Calculated properties

With r2SCAN+rVV10, we obtain for NiO (100) covered by Pd (100) a shortest distance across the interface of 2.23 Å and a potential step due to the interface dipole of 0.91 eV.